Computed values

With G0W0@r2SCAN, we obtain for tetragonal B1 Mo1 O4 in I4_1/amd, no. 141 (start: r²SCAN) a r2SCAN+G0W0 band gap of 1.48 eV, a spin-conserving E$_{g}$^dir (G0W0/r²SCAN) of 2.01 eV, an exchange splitting of the conduction band minimum from G0W0 on top of r2SCAN of 0.00 eV and a valence band edge spin splitting (G0W0 on r2SCAN) of 0.00 eV.
With G0W0@r2SCAN, we obtain for Mg3VO4 in Pm-3m (start: r²SCAN) a r2SCAN+G0W0 band gap of 2.97 eV, a spin-conserving E$_{g}$^dir (G0W0/r²SCAN) of 3.47 eV, an exchange splitting of the conduction band minimum from G0W0 on top of r2SCAN of 0.00 eV and a valence band edge spin splitting (G0W0 on r2SCAN) of 0.00 eV.
Calculations on WBO3 in R-3c (start: r²SCAN) with G0W0@r2SCAN yield a r2SCAN+G0W0 band gap of 2.92 eV, a spin-conserving E$_{g}$^dir (G0W0/r²SCAN) of 2.97 eV, an exchange splitting of the conduction band minimum from G0W0 on top of r2SCAN of 0.00 eV and a valence band edge spin splitting (G0W0 on r2SCAN) of 0.00 eV.
With G0W0@r2SCAN, we obtain for rhombohedral bismuth ferrite (start: r²SCAN) a r2SCAN+G0W0 band gap of 2.86 eV, a spin-conserving E$_{g}$^dir (G0W0/r²SCAN) of 2.95 eV, an exchange splitting of the conduction band minimum from G0W0 on top of r2SCAN of 0.00 eV and a valence band edge spin splitting (G0W0 on r2SCAN) of 0.00 eV.
Calculations on rhombohedral MnFe$_{2}$TiO$_{6}$ in R3 (start: r²SCAN) with G0W0@r2SCAN yield a r2SCAN+G0W0 band gap of 1.50 eV, a spin-conserving E$_{g}$^dir (G0W0/r²SCAN) of 1.54 eV, an exchange splitting of the conduction band minimum from G0W0 on top of r2SCAN of 1.15 eV and a valence band edge spin splitting (G0W0 on r2SCAN) of 0.92 eV.